[PBEsol] NbTi5C6 in P-3m1, neutral C vacancy (site 1 of 3), 48-atom cell: DOS near EF (about ±0.4 eV) = 0.255 states/eV per atom
[PBEsol] monoclinic ordered In0.25Al0.75Sb (010) surface in Cm, 4.4 Å slab: valence band maximum below the vacuum level = 5.08 eV
[PBEsol] tetragonal Ba5 Mg1 Sr4 (101) surface in P4/mmm, 12.9 Å slab: electron work function = 2.43 eV
[HSE06] cubic Bi1 Ir1 Th1 (110) surface in F-43m, 9.6 Å slab: calculated lowest direct bandgap = 0.450 eV